ordered Hf0.5Zr0.5N (space group P-6m2), +2.25% biaxial (10-10) strain at constant perpendicular cell length by vdW-DF-C09 (remark: doubtful) -> average band velocity magnitude at E_F 4.679 10⁵ m/s